Computed values

Formula  Space group  Theory  Result  lab value
MgBeS2  I-42d  r²SCAN, of the electrons alone  refr. index 2.088; optical birefringence 0.002  -
otavite (cadmium carbonate)  -  r²SCAN, averaged at 300 K  average effective mass of holes 1.83 m_0  -
LiGaPo2  No. 122  HSE  calculated E_g (direct) 1.40 eV  -
Lu3Si3B2H  No. 189  a learned potential, which relaxed it where DFT didn't  MLIP-optimized volume 14.70 Å³/atom; formation energy after relaxation with a machine-learned potential only -0.569 eV atom⁻¹; MLIP E_hull (MLIP-relaxed structure) 97 meV/atom  -
Cs2K4Au3S2  Immm  DFT-LDA  atomic volume 30.6 Å³/atom  -
TbTl  No. 63  r²SCAN  formation energy per atom -0.49 eV atom⁻¹  -
calcium thiocyanate (Ca(SCN)2)  No. 6  HSE06, on the structure from r²SCAN, of the electrons alone, at long wavelengths  Δn (HSE06) 0.498; refractive index n (HSE06) 1.786  -
SrBi2Te4  No. 166  r²SCAN  net magnetization 0.00 μB/atom  -
hematite (ferric oxide)  -  r²SCAN  highest magnetic moment on any atom 3.70 Bohr magnetons; saturation magnetization 0.00 T; energy of the lowest non-ferromagnetic order relative to the ferromagnetic state -398 meV per magnetic atom  ordered moment 5 μB (α, corundum, for Fe), saturation magnetisation 0.00314 T (hematite, weak moment from spin canting)
YScB4  No. 191  r²SCAN  net magnetization 0.00 μB/atom  -
Ba4Nb7O15  No. 123  r²SCAN  D_calc 6.79 g/cm³; energy relative to the most stable decomposition products 4 meV/atom; E_coh 6.61 eV atom⁻¹; density of states at the Fermi level 0.19 per eV per atom  -
NaGeSbO5  No. 15  r²SCAN  largest principal effective mass of holes 5.53 m_0; splitting between the top two valence bands at the VBM 0.39 eV; min[E_CB2(k) − E_CB1(k)] for k near the CBM 2.86 eV; minimum splitting between the top two valence bands near the VBM 0.24 eV  -
cubic double perovskite Rb2NaBiF6  -  HSE  high-frequency dielectric constant ε_∞ 2.15; minimum optical vibrational frequency -66 1/cm; highest vibrational frequency 473 1/cm  -
BiSeBr  Pnma  r²SCAN  high-frequency dielectric constant ε_∞ 7.72  -
Ba4Sb2O  Cmcm  r²SCAN, averaged at 300 K  average effective mass of holes 0.40 m_0  -
Ca2Rh5B4  No. 69  r²SCAN, for the best-conducting or the mean polarisation  lowest plasmon excitation energy (polarization-averaged or polarized along the best-conducting direction) 14.63 eV  -